DFT results

MgNiGa (I4mm) / PBEsol / bulk modulus 89 GPa
VCoGe (I4mm) / PBEsol / bulk modulus 207 GPa